When butanethiol adsorbed on hydroxylated monoclinic ZrO2(-111), with 4.5 bridging OH per nm² (1.33 nm² cell, gas at 10 Pa) is calculated with transition-state theory on r²SCAN+rVV10 (remark: not checked against measurements; includes a rearrangement of the surface), the log10 of the equilibrium fractional coverage by the intact molecule at 250 °C, ignoring reactions is -3.2. When tetrakis(dimethylamido)hafnium adsorbed on a full inhibitor layer of butylphosphonic acid (bound by BuPO3H2 → PC4H10O3* + ½ H2; 5.4 per nm²), less one molecule per cell, on W (110), bare (1.48 nm² surface unit cell, gas-phase pressure of 10 Pa) is calculated with transition-state theory on r²SCAN+rVV10 (remark: not checked against measurements; the reference layer relaxed to a lower form; with estimated vibrations), the log10 of the equilibrium fractional coverage by the intact molecule at 250 °C, ignoring reactions is -9.1. We ran transition-state theory on r²SCAN+rVV10 on dichlorobis(cyclopentadienyl)hafnium adsorbed on a full inhibitor layer of aniline (bound by aniline + OH* → C6H6N* + H2O; 4.2 per nm²), less one molecule per cell, on amorphous HfO2 with 6.7×10¹⁴ OH/cm² (1.19 nm² surface unit cell, gas-phase pressure of 10 Pa) (remark: not checked against measurements; one patch of a glass that a learned potential made; with estimated vibrations) and found that its log10 of the equilibrium fractional coverage by the intact molecule at 250 °C, ignoring reactions is -5.9. When MoCl5 adsorbed on a full inhibitor layer of butylphosphonic acid (bound by BuPO3H2 + OH* → PC4H10O3* + H2O; 5.6 per nm²), less one molecule per cell, on Cu2O(100) with 5.6 bridging OH/nm² (model of native copper oxide) (1.43 nm² surface unit cell, gas-phase pressure of 10 Pa) is calculated with transition-state theory on r²SCAN+rVV10 (remark: not checked against measurements; its electronic state is in doubt; the adsorbed precursor is ionized, so this holds only at about one per cell; the reference layer relaxed to a lower form; with estimated vibrations), the log10 of the equilibrium fractional coverage by the intact molecule at 400 °C, ignoring reactions is -3.7. When MoO2Cl2 adsorbed on a full inhibitor layer of bis(dimethylamino)dimethylsilane (bound by SiMe2(NMe2)2 + H* → SiC4H12N* + C2H7N; 1.8 per nm²), less one molecule per cell, on amorphous Al2O3 with 7.2×10¹⁴ OH/cm² (1.11 nm² surface unit cell, gas-phase pressure of 10 Pa) is calculated with transition-state theory on rev-vdW-DF2//r²SCAN+rVV10 (remark: not checked against measurements; one patch of a glass that a learned potential made; the slab has a lower form; with estimated vibrations), the log10 of the equilibrium fractional coverage by the intact molecule at 400 °C, ignoring reactions is -4.5. When (dimethylamino)trimethylsilane adsorbed on amorphous SiO2 with a surface F density of 4.1 nm⁻² (1.45 nm² surface unit cell, gas-phase pressure of 10 Pa) is calculated with transition-state theory on HSE06-D3(BJ)//r²SCAN+rVV10 (remark: not checked against measurements; one patch of a glass that a learned potential made; the slab has a lower form), the log10 of the equilibrium fractional coverage by the intact molecule at 250 °C, ignoring reactions is -7.4. We ran transition-state theory on optB88-vdW//r²SCAN+rVV10 on tetrakis(dimethylamido)hafnium adsorbed on a full inhibitor layer of aniline (bound by aniline → aniline*; 1.8 per nm²) on Pt (111), bare (1.67 nm² surface unit cell, gas-phase pressure of 10 Pa) (remark: not checked against measurements; with estimated vibrations) and found that its log10 of the equilibrium fractional coverage by the intact molecule at 250 °C, ignoring reactions is -6.2. We ran transition-state theory on HSE06-D3(BJ)//r²SCAN+rVV10 on MoCl5 adsorbed on a full inhibitor layer of CF3C2H4SH (bound by CF3C2H4SH + NH2* → C3H4SF3* + NH3; 3.4 per nm²) on amorphous Si3N4 with 4.3 NH2 and 4.3 NH per nm² (1.16 nm² cell, gas at 10 Pa) (remark: not checked against measurements; one patch of a glass that a learned potential made; the slab has a lower form; with estimated vibrations) and found that its log10 of the equilibrium fractional coverage by the intact molecule at 400 °C, ignoring reactions is -9.1. When trimethoxy(propyl)silane adsorbed on amorphous Ta2O5 with 4.7×10¹⁴ OH/cm² (1.27 nm² surface unit cell, gas-phase pressure of 10 Pa) is calculated with transition-state theory on r²SCAN+rVV10 (remark: not checked against measurements; one patch of a glass that a learned potential made; the slab has a lower form), the log10 of the equilibrium fractional coverage by the intact molecule at 250 °C, ignoring reactions is -2.8. When MoO2Cl2 adsorbed on a full inhibitor layer of 3-hexyne (bound by hexyne → C6H9* + ½ H2; 2.8 per nm²) on bare TiN(100) surface (1.78 nm² surface unit cell, gas-phase pressure of 10 Pa) is calculated with transition-state theory on r²SCAN+rVV10 (remark: not checked against measurements; its electronic state is in doubt; with estimated vibrations), the log10 of the equilibrium fractional coverage by the intact molecule at 400 °C, ignoring reactions is 0.0. When SiCl4 adsorbed on Si(100) (2×1) reconstructed surface with every dimer atom capped by one Cl (1.18 nm² surface unit cell, gas-phase pressure of 10 Pa) is calculated with transition-state theory on r²SCAN+rVV10 (remark: not checked against measurements), the log10 of the equilibrium fractional coverage by the intact molecule at 250 °C, ignoring reactions is -9.8. We ran transition-state theory on optB88-vdW//r²SCAN+rVV10 on HfCl4 adsorbed on a full inhibitor layer of 2,2,6,6-tetramethyl-3,5-heptanedione (enol) (bound by Hthd → C11H19O2* + ½ H2; 1.9 per nm²) on Ru (0001), bare (1.57 nm² surface unit cell, gas-phase pressure of 10 Pa) (remark: not checked against measurements; with estimated vibrations) and found that its log10 of the equilibrium fractional coverage by the intact molecule at 250 °C, ignoring reactions is -7.4. We ran transition-state theory on optB88-vdW//r²SCAN+rVV10 on HfCl4 adsorbed on a full inhibitor layer of ethanol (bound by EtOH → C2H5O* + ½ H2; 5.9 per nm²), less one molecule per cell, on Mo (110), bare (1.54 nm² surface unit cell, gas-phase pressure of 10 Pa) (remark: not checked against measurements; it binds more strongly between the inhibitors; its electronic state is in doubt; rates may be too high at low temperature; the reference layer relaxed to a lower form; with estimated vibrations) and found that its log10 of the equilibrium fractional coverage by the intact molecule at 250 °C, ignoring reactions is -8.8. We ran transition-state theory on rev-vdW-DF2//r²SCAN+rVV10 on AlCl3 adsorbed on Cu (111), bare (0.88 nm² surface unit cell, gas-phase pressure of 10 Pa) (remark: this method missed its lab check on desorption) and found that its log10 of the equilibrium fractional coverage by the intact molecule at 250 °C, ignoring reactions is -0.8. We ran transition-state theory on HSE06-D3(BJ)//r²SCAN+rVV10 on bis(ethylcyclopentadienyl)ruthenium adsorbed on a full inhibitor layer of butylphosphonic acid (bound by BuPO3H2 + OH* → PC4H10O3* + H2O; 1.4 per nm²), less one molecule per cell, on amorphous WO3 with an OH density of 4.1 nm⁻², as a model of native W oxide (1.46 nm² surface unit cell, gas-phase pressure of 10 Pa) (remark: not checked against measurements; one patch of a glass that a learned potential made; with estimated vibrations) and found that its log10 of the equilibrium fractional coverage by the intact molecule at 250 °C, ignoring reactions is -0.9. When MoO2Cl2 adsorbed on a full inhibitor layer of acetic acid (bound by AcOH + OH* → C2H3O2* + H2O; 4.1 per nm²), less one molecule per cell, on amorphous TiO2 with 4.1×10¹⁴ OH/cm² (1.46 nm² surface unit cell, gas-phase pressure of 10 Pa) is calculated with transition-state theory on r²SCAN+rVV10 (remark: not checked against measurements; one patch of a glass that a learned potential made; with estimated vibrations), the log10 of the equilibrium fractional coverage by the intact molecule at 400 °C, ignoring reactions is -6.3.